gaseous Hf(NH2)(NMe2), name: amido(dimethylamido)hafnium by ωB97M-V//ωB97X-D3(BJ) => Hf 6s share of the orbital emptied by vertical ionization 61 %, Hf 5d share of the orbital emptied by vertical ionization 31 %, share of the orbital emptied by vertical ionization that lies outside the free atoms' occupied shells 5 %, root-mean-square radius of the orbital emptied by vertical ionization 1.9 Å